DFT results

According to r2SCAN+rVV10, CoFe$_3$Nb$_2$ in P6$_3$/mmc, #194 (remark: the magnetic order is undecided) has a magnetic moment of 1.4 μB/atom.
At the r²SCAN level, a neutral nitrogen-site vacancy in N$_3$TaTh in Pnma, #62 (N-rich) shows a formation energy of 2.9 eV.
According to r²SCAN, CoCr2Se4 in C2/m has a magnetic moment of 0.0 μB/atom.
At the r²SCAN level, the Hf$_2$Ni$_3$Si(20$\bar{2}$5) surface in R$\bar{3}$m, #166 (no spin) shows a surface energy of 2.2 J/m2.
At the G0W0@r2SCAN, before the exciton level, rock-salt CaSe in Fm$\bar{3}$m, #225 shows a calculated band gap by G0W0, before the exciton of 4.00 eV.
At the r²SCAN level, ordered HgSe$_{0.25}$S$_{0.75}$ in P$\bar{4}$3m, #215 shows a magnetic moment of 0.0 μB/atom.
According to r²SCAN, Ni$_2$O$_3$ in R$\bar{3}$c, #167 has an elongation of the equilibrium shape of 1.07, a flatness of the equilibrium shape of 1, a mean surface energy of the equilibrium shape of 1.20 J/m² and a formation energy of a 5 nm particle of -0.977 eV per atom.
According to r²SCAN, Co$_4$GeMn$_3$ in R$\bar{3}$m, #166 has a largest atomic moment of 3.12 μB, a magnetisation of 1.65 T, a size of the spin polarisation at Fermi level of 96 % and a lead of parallel spins over the best other order of 13 meV per magnetic atom.